DFT results

crystal & case & theory & remark & Zr 3d5/2 binding energy (referenced to the vacuum level of the adsorbate-free surface, calibrated to one measured line) [eV] \\
\hline
hydroxylated (-111) face of monoclinic-phase ZrO$_{2}$ bearing 4.5 bridging OH groups per square nanometer & Zr atom (in C7H11NZr; bonded to N and 5 C, and to 3 O of the surface) of the adsorbed product of the step O-H* + O-Zr(C5H5)(NMe2)2* → (O)2Zr(C5H5)(NMe2)* + HNMe2 (earlier: ZrCp(NMe2)3 binds at O-H and loses NMe2 as HNMe2), at a coverage of 0.75/nm² & PBEsol ΔSCF on r2SCAN+rVV10 geometries & its lab check passed, but had no case like this; its calibration, in a metal, may not carry over; the product may have lower forms; less sure for a transition metal in a compound & 185.33 \\